With HSE03, we obtain for monoclinic potassium scandium copper oxide (KSc2CuO4) (space group No. 12) (at 8 GPa) a calculated band-gap energy of 4.1 eV.